DFT results

Ga1 Hf1 Ru1 [P6̄2m]
functional: r2SCAN
quadrupole coupling size (Ru): 84.0 MHz
highest NQR line (Ru): 25.2 MHz

Ca1 Cr1 P2 Rh1 [I4̄m2]
functional: r2SCAN
quadrupole coupling size (Cr): 2.77 MHz
highest NQR line (Cr): 1.45 MHz
field gradient Vzz (Rh): 3.27 ×10²¹ V/m²
field gradient's asymmetry (Rh): 0.41
field gradient Vzz (P): 5.85 ×10²¹ V/m²
field gradient's asymmetry (P): 0.90

Ta3Cr3N [Fd-3m]
functional: r2SCAN
quadrupole coupling size (N): 0.252 MHz
highest NQR line (N): 0.189 MHz

NaCdAlCl6 [P312]
functional: r2SCAN+rVV10
quadrupole coupling size (Cl): 20.6 MHz
highest NQR line (Cl): 11.3 MHz

C13H15NO4S [P21]
functional: r2SCAN+rVV10
quadrupole coupling size (S): 34.3 MHz
highest NQR line (S): 18.2 MHz

ScMg2Cu [Cmcm]
functional: r2SCAN
quadrupole coupling size (Mg): 4.15 MHz
highest NQR line (Mg): 1.22 MHz
field gradient Vzz (Cu): 3.06 ×10²¹ V/m²
field gradient's asymmetry (Cu): 0.36
quadrupole coupling size (Cu): 16.3 MHz
highest NQR line (Cu): 8.30 MHz

As1 Ga1 S4 [P2₁/c]
functional: r2SCAN+rVV10
quadrupole coupling size (As): 7.08 MHz
highest NQR line (As): 3.68 MHz

Sc1 Ti1 Zn2 [P4/mmm]
functional: r2SCAN
quadrupole coupling size (Ti): 10.1 MHz
highest NQR line (Ti): 2.17 MHz
field gradient Vzz (Zn): -1.21 ×10²¹ V/m²
field gradient's asymmetry (Zn): 0.31
quadrupole coupling size (Zn): 3.56 MHz
highest NQR line (Zn): 1.05 MHz

C₈H₁₂ClN₃O₃S [P2₁]
functional: r2SCAN+rVV10
quadrupole coupling size (Cl): 7.01 MHz
highest NQR line (Cl): 3.55 MHz

Ca2 Mg3 Pd2 [C2/m]
functional: r2SCAN
quadrupole coupling size (Pd): 82.4 MHz
highest NQR line (Pd): 22.8 MHz

Al1 Cu1 Sc1 [Imma]
functional: r2SCAN
quadrupole coupling size (Cu): 10.1 MHz
highest NQR line (Cu): 5.66 MHz
field gradient Vzz (Al): 0.79 ×10²¹ V/m²
field gradient's asymmetry (Al): 0.14
quadrupole coupling size (Al): 2.79 MHz
highest NQR line (Al): 0.832 MHz

Cs2BaOs3O12 [R-3m]
functional: r2SCAN
quadrupole coupling size (Ba): 11.3 MHz
highest NQR line (Ba): 5.67 MHz

Ga3 Ti2 Zr3 [P6₃/mcm]
functional: r2SCAN
quadrupole coupling size (Ti): 12.5 MHz
highest NQR line (Ti): 2.69 MHz
field gradient Vzz (Ga): 6.04 ×10²¹ V/m²
field gradient's asymmetry (Ga): 0.18
quadrupole coupling size (Ga): 25.0 MHz
highest NQR line (Ga): 12.6 MHz

C₇H₆BrNO [P2₁2₁2₁]
functional: r2SCAN+rVV10
quadrupole coupling size (N): 4.92 MHz
highest NQR line (N): 4.62 MHz
field gradient Vzz (Br): 71.7 ×10²¹ V/m²
field gradient's asymmetry (Br): 0.08
quadrupole coupling size (Br): 535 MHz
highest NQR line (Br): 268 MHz

Ba6 Cu1 N2 [C2/m]
functional: r2SCAN+rVV10
quadrupole coupling size (N): 0.548 MHz
highest NQR line (N): 0.506 MHz

Bi1 Co1 La3 [I4/mcm]
functional: r2SCAN+rVV10
quadrupole coupling size (Bi): 25.6 MHz
highest NQR line (Bi): 4.27 MHz